r2SCAN gives quadruple perovskite TmCu3Mn4O12 (remark: 4f moments left out) a net magnetic moment of 0.50 μB per atom.